Simulation summary

At the LDA (VWN) level, Ba3Sr3ZrO8 in C2/m, #12 (remark: doubtful: it includes the strain energy of another functional's geometry) shows a ΔE_mix vs. Fm-3m Sr6ZrO8 and Fm-3m Ba6ZrO8 of 29.20 meV per atom.